First-principles data

## Sb3Sn3Y10 in P-62m, (10-11) surface plane, Sb-terminated, with Y beneath
r²SCAN results
vacuum work function: 3.37 eV

## Ta2Ge in Pnma, (100) surface, ending in Ta over 2 Ge
r²SCAN results
vacuum work function: 3.69 eV

## CuNdSi in P6_3/mmc, (10-10) surface plane, terminated by a half layer of Nd, with CuSi beneath
r²SCAN results
vacuum work function: 2.00 eV

## CuInNd in P-62m, (11-21) surface plane, terminated by 2 Cu, with 2 Nd beneath
r²SCAN results
vacuum work function: 3.28 eV

## L12 Cu3Pt, (110) surface plane, terminated by 2 Cu, with PtCu beneath
r²SCAN results
vacuum work function: 4.62 eV

## ZrGa in I41/amd, (101) surface, ending in Ga over Zr and Ga
r²SCAN results
vacuum work function: 3.84 eV

## N3ScZr2 in P-3m1, (0001) surface plane, terminated by a half layer of Sc, with N beneath
r²SCAN results
vacuum work function: 3.51 eV

## Al2O15Ti7 in C2/m, (001) surface plane, O-terminated, with 2 O beneath
r²SCAN results
vacuum work function: 4.37 eV

## Au5Ca in F-43m, (110) surface plane, terminated by 2 Au, with CaAu3 beneath
r²SCAN results
vacuum work function: 4.81 eV

## Ag2STe3 in Cc, (13-2) surface plane, TeS2-terminated, with Ag4Te5 beneath
r2SCAN+rVV10 results
vacuum work function: 5.20 eV

## CaP2Pd2 in I4/mmm, (101) surface plane, Ca-terminated, with Pd beneath
r²SCAN results
vacuum work function: 1.93 eV

## Ga3Pd5 in Pbam, (010) surface plane, terminated by a half layer of Ga, with Pd beneath
r²SCAN results
vacuum work function: 4.64 eV